* amorphous SiO2 with 4.1 OH per nm², Mo(CO)6 adsorbed on a full inhibitor layer of 2,2,6,6-tetramethyl-3,5-heptanedione (enol) (bound by Hthd + OH* → C11H19O2* + H2O; 1.4 per nm²), 1.45 nm² cell: transition-state theory on HSE06-D3(BJ)//r2SCAN+rVV10 (remark: not checked against measurements; one patch of a glass that a learned potential made; the reference layer relaxed to a lower form; the slab has a lower form; with estimated vibrations) activation energy for molecular desorption from the Arrhenius equation at 250 °C 0.48 eV, log10(k_des/s⁻¹) for molecular desorption at 150 °C 10.7, log10(k_des/s⁻¹) for molecular desorption at 250 °C 11.8, log10(k_des/s⁻¹) for molecular desorption at 350 °C 12.5